ordered WSe1.75Te0.25 [Cm] (biaxial ε∥ = +1.2%, (100) plane) was studied in PBE+D3(BJ), where its hole mass (harmonic mean over directions) equals 0.827 m_e, its energy relative to the unstrained cell equals 3.854 meV/atom and its mean in-plane stress, positive in tension equals 2.531 GPa.
Within DFT-PBE, ordered MgS0.25Te0.75 [P-4m2] (biaxial ε∥ = +0.75%, (001) plane) is found to have a strain normal to the (001) plane of -1.128 %.
Within r²SCAN+rVV10, GePb2C2 [R3m] (remark: doubtful: it includes the strain energy of another functional's geometry) is found to have a formation energy of 1.00 eV/atom.
Within DFT-r2SCAN, Cu2O [Pn-3m] (+3% [111] uniaxial strain) is found to have a computed smallest direct gap of 0.772 eV. Experimentally, unstrained Cu2O (Pn-3m) has a band gap of 2.1 eV (direct).
Within DFT-PBE, PdNi6 [R-3] (+2.25% shear strain between [1-100] and [0001]) is found to have a density of states within about 0.2 eV of the Fermi level of 1.711 states/eV per atom, a spin polarisation near the Fermi level of -80.00 %, a largest spin moment on one atom of 0.688 μB, an energy relative to the unstrained cell of 1.295 meV/atom and a shear stress of 1.573 GPa.
TaPtSi2 [Pmn21] was studied in DFT-PBEsol, where its volume equals 14.5 Å³/atom.
Ba2ScNbSe6 [Fm-3m] was studied in mBJ (remark: doubtful: so small a gap may close between the k-points), where its computed band gap equals 0.04 eV.
Within DFT-PBEsol, Ag5CuGaSn [Pmm2] is found to have a density of states within about 0.2 eV of the Fermi level of 0.272 states/eV per atom.